Computed values

monoclinic ScLuSi2O7 in C2, no. 5, strained +1.8% in shear between [010] and [001] by r²SCAN → calculated bandgap energy 5.27 eV